{"formula": "Ni5Al", "sg": "Pmmn, no. 59", "xc": "DFT (PBEsol)", "formation energy from the elements [eV/atom]": -0.28}